MACE-MPA-0+D3(BJ) (machine-learned potential) run on LiCd2AlTe4 (space group I-42m) finished: E_form = -0.51 eV per atom
DFT-r2SCAN run on BaHfP2 (space group P4/nmm) finished: E_form = -1.32 eV per atom
DFT-r2SCAN run on ordered Hg0.4Zn0.6Se0.8Te0.2 (space group R3m, rhombohedral) finished: E_form = -0.52 eV per atom
DFT-HSE06 run on Nb2S8TaW (space group P-6m2, hexagonal) (remark: doubtful: it includes the strain energy of another functional's geometry) finished: E_form = -1.06 eV per atom
DFT-HSE06 run on Cu3GeP6Si2 (space group C2, monoclinic) (remark: doubtful: it includes the strain energy of another functional's geometry) finished: E_form = -0.12 eV per atom
PET-OMat-S (machine-learned potential) run on Cl6Na3Sc (space group R3, rhombohedral) finished: E_form = -2.11 eV per atom
DFT-r2SCAN run on Fe2Nb3V3 (space group Fmmm, orthorhombic), Fmmm ordering, 75% unlike pairs finished: E_form = 0.14 eV per atom
DFT-r2SCAN run on MgSc2SiO6 (space group R-3) finished: E_form = -3.36 eV per atom
DFT-r2SCAN run on Al3S2 (space group R-3m, rhombohedral) finished: E_form = -0.40 eV per atom
PET-OMAD-S (machine-learned potential) run on ordered Hf0.5Zr0.5V2 (space group Cm, monoclinic) finished: E_form = 0.04 eV per atom
DFT-r2SCAN run on cubic O3SnTi, Pmmm initial structure (remark: doubtful: it includes the strain energy of another functional's geometry) finished: E_form = -2.33 eV per atom
DFT-PBEsol run on AgAu2Ni3Sn2 (space group Amm2, orthorhombic) finished: E_form = -0.02 eV per atom
r2SCAN+rVV10 run on MoCoNiSi6 (space group Imm2) (remark: doubtful: it includes the strain energy of another functional's geometry) finished: E_form = -0.22 eV per atom
DFT (LDA) run on CaO6PbSn2 (space group P4/mmm, tetragonal) (remark: doubtful: it includes the strain energy of another functional's geometry) finished: E_form = -2.00 eV per atom
DFT-r2SCAN run on sodalite-type Al6O12SSr4 finished: E_form = -3.29 eV per atom
DFT-r2SCAN run on C2GaGeMo4 (space group P-6m2, hexagonal) finished: E_form = -0.12 eV per atom